Calculated properties

We ran r²SCAN on Pd₃Au₂In₂ in C2/m and found that its states at Fermi level with spin-orbit coupling is 0.37 per eV per atom.

We ran r²SCAN on TiTaNiPd in P4mm and found that its states at Fermi level with spin-orbit coupling is 0.49 per eV per atom.

When YAcCo₄B₄ in P4/mmm is calculated with r²SCAN, the states at Fermi level with spin-orbit coupling is 0.39 per eV per atom.

When FeCoPt₂ in Pmm2 is calculated with r²SCAN, the states at Fermi level with spin-orbit coupling is 0.47 per eV per atom and the cohesive energy with spin-orbit coupling is 5.12 eV/atom.

We ran r2SCAN+rVV10 on Fr₂KCu₂Cl₆ in C2/m and found that its states at Fermi level with spin-orbit coupling is 0.68 per eV per atom.

When Ti₂AuIn in Pmmm is calculated with r²SCAN, the states at Fermi level with spin-orbit coupling is 0.64 per eV per atom.

When Ba6IrGa in Pm is calculated with r²SCAN, the states at Fermi level with spin-orbit coupling is 0.78 per eV per atom.

When Ba₆AgTe₂I₃ in C2/m is calculated with r2SCAN+rVV10, the states at Fermi level with spin-orbit coupling is 0.32 per eV per atom.